{"formula": "bromine-passivated Si(100)-2×1 surface with a single Br on every dimer atom", "xc": "PBEsol ΔSCF on r²SCAN+rVV10 geometries", "remark": "its lab check passed, but had no case like this", "binding energy E_b of the 2p3/2 level of interior silicon approximately 6 Å deep (with respect to the vacuum level, aligned to one measured peak) [eV]": 104.76}
{"formula": "α-cristobalite SiO2(101) surface with 4.9 single silanol groups per nm²", "case": "Si atom (in Cl5Si2; bonded to 2 Cl and Si, and to O of the surface) of the adsorbed product of the step O-H* + Si2Cl6 → O-Si(SiCl3)Cl2* + HCl (SiCl3 = trichlorosilyl), surface concentration Γ = 0.61 nm⁻²", "xc": "PBEsol ΔSCF on r²SCAN+rVV10 geometries", "remark": "its lab check passed, but had no case like this; the product may have lower forms", "Si 2p3/2 binding energy (referenced to the vacuum level of the adsorbate-free surface, calibrated to one measured line) [eV]": 108.49, "Si 2p3/2 core-level shift with respect to the substrate line [eV]": 0.09}